DFT results

| Compound | Case | Method | Remark | Shortest Si–Rh bond length between adsorbate and surface [angstrom] | Shortest H–Rh bond length between adsorbate and surface [angstrom] | Longest silicon-hydrogen bond length in the adsorbate [angstrom] |
|---|---|---|---|---|---|---|
| SiH3 adsorbed on Si-terminated MnP-type RhSi(011) (axes b < a < c) precovered with 8.8 CH3 per nm² | surface cell area 1.58 nm² | rev-vdW-DF2 | the layer has a lower arrangement that the search missed; the search may have missed a lower arrangement of the layer | 2.33 | 1.72 | 1.69 |